Calculated properties

We ran r2SCAN+rVV10 on Zn2Sc2S5 (I4/mmm) and found that its calculated band gap is 0.17 eV.

When InOsO4 (I4_1md) is calculated with HSE06, the calculated band gap is 1.69 eV.

In experiments on B2O3 (phase not stated), the band gap is 9.0 eV. When B2O3 (Imm2) is calculated with HSE06, the calculated band gap is 8.53 eV.

When Co2Ga3 (P-3m1) is calculated with r²SCAN, the calculated band gap is 0.00 eV.

In the lab, Sc2S3 (Fddd) shows a band gap of 2.8 eV. We ran r2SCAN+rVV10 on Sc2S3 (R-3c) and found that its calculated band gap is 1.87 eV.

We ran r²SCAN on Sr2MnOS3 (Cmc2_1) and found that its calculated band gap is 2.03 eV.

When Ca2Sb2O7 (weberite, Imma) is measured, the band gap is 3.9 eV. We ran HSE06 on Ca2Sb2O7 (P3121) and found that its calculated band gap is 3.56 eV.

We ran HSE06 on LiNO3 (P6_122) and found that its calculated band gap is 5.65 eV.

When GeIr2O6 (P-421m) is calculated with r²SCAN, the calculated band gap is 0.10 eV.

We ran r2SCAN+U+rVV10 on Ni6O5F2 (R-3m) and found that its calculated band gap is 3.66 eV.

When Fe3Zn3Ge4 (Im-3m) is calculated with r²SCAN, the calculated band gap is 0.00 eV.

When KBaBi2MnFe3O10 (Pmm2) is calculated with r²SCAN, the calculated band gap is 0.62 eV.

We ran GW (G0W0 from r2SCAN) on CaMg3Te4 (P4/mmm) (start: r²SCAN) and found that its calculated band gap is 1.60 eV.

When ordered Sn0.7Ge0.3 (C2) is calculated with r²SCAN, the calculated band gap is 0.00 eV.

We ran HSE06 on CaAl2C2 (P-3m1) and found that its calculated band gap is 1.59 eV.

We ran HSE06 on Na3AcOs2Si2O12 (Pn-3) and found that its calculated band gap is 2.10 eV.

We ran r2SCAN+U on ZnSc2CrO6 (P1) and found that its calculated band gap is 0.80 eV.

When K3CS3Cl (R-3c) is calculated with r²SCAN, the calculated band gap is 2.01 eV.

When Na2ZrO3 (C2/c) is calculated with HSE06, the calculated band gap is 6.25 eV.

We ran r²SCAN on CsBC2O6 (I-42d) and found that its calculated band gap is 6.01 eV.

We ran r2SCAN+U+rVV10 on Co2HfSnO6 (Pna2_1) and found that its calculated band gap is 1.77 eV.

When MoS2 (P-62c) is calculated with evGW0, the calculated band gap is 1.63 eV.

When Sc2Pd5Bi3 (P4/mmm) is calculated with r2SCAN+rVV10, the calculated band gap is 0.00 eV.

We ran r²SCAN on Zr2Mo3Si4 (Pnma) and found that its calculated band gap is 0.00 eV.

When Zn4GeSb4 (P-43m) is calculated with r2SCAN+D4, the calculated band gap is 0.00 eV.

We ran r2SCAN+U on Sr6LaCuAl4Os4O24 (P1) and found that its calculated band gap is 1.07 eV.

In the lab, BN (phase not stated) shows a band gap of 6.4 eV (300 K, indirect). When BN (P6_3mc) is calculated with HSE06, the calculated band gap is 6.16 eV.

When PdF4 (Fdd2) is calculated with HSE06, the calculated band gap is 2.98 eV.

When Sb5B24O2N22Br6F (P1) is calculated with rev-vdW-DF2, the calculated band gap is 0.69 eV.

We ran r²SCAN on CaFe8As24 (Pm-3) and found that its calculated band gap is 0.00 eV.

We ran PBEsol on Fe3SiC (Cmcm) and found that its calculated band gap is 0.00 eV.

We ran HSE06 on CsVF3 (P6_3/mmc) and found that its calculated band gap is 3.64 eV.